Computed values

crystal; space group; system; theory; result
Ca2Mg3Y; P4/mmm; (110) slab, t_film = 8.1 Å; PET-OMat-S (machine-learned potential); γ_surf 0.61 J m-2
TlSe-type In0.5Ga0.5Se; -; (100) slab, t_film = 12.1 Å; v2-sregTM; work function Φ 5.12 eV
Ti2VSi2; P4/mbm; (100) slab, t_film = 12.9 Å; LDA; "electronic density of states near the Fermi level (within about 0.2 eV) 0.932 states/eV per atom; spin polarisation of the electronic states near the Fermi level -0.92 %; largest atomic spin magnetic moment 0.414 Bohr magnetons"
CdAuSn; F-43m; -; HSE06; calculated band-gap energy 0.00 eV
Ca2Pt3CuGa4; P-4m2; sodium on the calcium site, 1-in-8 replacement; GAM; electronic density of states near the Fermi level (within about 0.4 eV) 0.451 states/eV per atom
CaCr2HfO6; R3; neutral oxygen vacancy defect (4-fold site), 40 atoms/cell; r2SCAN+rVV10; "net spin magnetization integrated over the cell 0.000 Bohr magnetons; largest atomic spin magnetic moment 2.818 Bohr magnetons"
V3Ru3Ga2; R3m; (11-20) slab, t_film = 10.5 Å; HSE06; electronic density of states near the Fermi level (within about 0.2 eV) 0.411 states/eV per atom
Zr2Fe3Si; P63/mmc; -; MACE-MPA-0 (machine-learned potential); ΔEf -0.53 eV per atom
BaZnTe2O7; Ama2; I substituting for Te (6-fold site), 1 in 8; LMBJ; "net spin magnetization integrated over the cell 1 Bohr magnetons; largest atomic spin magnetic moment 0.221 Bohr magnetons"
RbLi2F3; I4/mmm; (100) slab, t_film = 9.6 Å; HISS; calculated band-gap energy 8.47 eV
ZrTi2In5; I4/mmm; (100) slab, t_film = 4.3 Å; r2SCAN; electronic density of states near the Fermi level (within about 0.2 eV) 1.268 states/eV per atom
CoTeI; Pmmn; nanosheet, 1 layer thick; GAM; electronic density of states near the Fermi level (within about 0.2 eV) 0.535 states/eV per atom